Crystal; Space group; Method; Result
Ba2SiS; Cmcm, no. 63; r2SCAN+rVV10; "Drude plasma frequency 1.64 eV; rms band velocity at the Fermi level 3.84 ×10⁵ m/s; ρ0 × λ 89.7 ×10⁻¹⁶ Ω m²; lowest Drude plasma frequency 0.57 eV; highest plasma frequency ωp in any direction 2.42 eV; ρλ product along the best axis 47.1 ×10⁻¹⁶ Ω m²"
Ta6VAl; Pm-3, no. 200; r2SCAN; "Drude plasma frequency 3.18 eV; rms band velocity at the Fermi level 2.67 ×10⁵ m/s; ρ0 × λ 14.2 ×10⁻¹⁶ Ω m²; degree of transport spin polarisation -32 %"
Am2O2Se; P-3m1; r2SCAN; "Drude plasma frequency 1.35 eV; rms band velocity at the Fermi level 1.51 ×10⁵ m/s; ρ0 × λ 42.7 ×10⁻¹⁶ Ω m²; lowest Drude plasma frequency 1.22 eV; highest plasma frequency ωp in any direction 1.40 eV; ρλ product along the best axis 41.0 ×10⁻¹⁶ Ω m²"
Ca8InGa2; C2/m, no. 12; r2SCAN; "Drude plasma frequency 1.70 eV; rms band velocity at the Fermi level 3.60 ×10⁵ m/s; ρ0 × λ 64.2 ×10⁻¹⁶ Ω m²; lowest Drude plasma frequency 1.10 eV; highest plasma frequency ωp in any direction 2.21 eV; ρλ product along the best axis 38.5 ×10⁻¹⁶ Ω m²"
SrPF; Cmcm, no. 63; r2SCAN; "Drude plasma frequency 3.75 eV; rms band velocity at the Fermi level 8.51 ×10⁵ m/s; ρ0 × λ 33.0 ×10⁻¹⁶ Ω m²; lowest Drude plasma frequency 0.13 eV; highest plasma frequency ωp in any direction 5.98 eV; ρλ product along the best axis 15.1 ×10⁻¹⁶ Ω m²"
Ti4Ta2Al3C3; C2/c, no. 15; r2SCAN; "Drude plasma frequency 3.26 eV; rms band velocity at the Fermi level 4.09 ×10⁵ m/s; ρ0 × λ 20.2 ×10⁻¹⁶ Ω m²; lowest Drude plasma frequency 3.20 eV; highest plasma frequency ωp in any direction 3.32 eV; ρλ product along the best axis 18.0 ×10⁻¹⁶ Ω m²"
Mg2Ti; P-3m1, no. 164; r2SCAN; "Drude plasma frequency 3.50 eV; rms band velocity at the Fermi level 4.41 ×10⁵ m/s; ρ0 × λ 19.5 ×10⁻¹⁶ Ω m²; lowest Drude plasma frequency 1.24 eV; highest plasma frequency ωp in any direction 4.20 eV; ρλ product along the best axis 13.8 ×10⁻¹⁶ Ω m²"
CePdCuGe2; I-4m2, no. 119; r2SCAN; "Drude plasma frequency 3.90 eV; rms band velocity at the Fermi level 4.58 ×10⁵ m/s; ρ0 × λ 15.9 ×10⁻¹⁶ Ω m²; lowest Drude plasma frequency 3.51 eV; highest plasma frequency ωp in any direction 4.57 eV; ρλ product along the best axis 11.1 ×10⁻¹⁶ Ω m²"